Calculated properties

1. gallium(III) nitride, H_i-v_Ga, charge +1, spin 3/2, about Cs symmetry, nucleus: Ga with 4 N at 1.93 to 1.94 Å, 1.94 Å from the atom with the most spin, mean of 2 alike, the lower in isotropic coupling's size of 2 such: DD-PBE0 on HSE06 geometries (remark: a state with opposed spins is lower; the ground state is unsure; the isotropic part lacks core polarization) ⁶⁹Ga isotropic hyperfine coupling -34.1 MHz, ⁶⁹Ga anisotropic hyperfine parameter b (A∥ = a + 2b) -0.41 MHz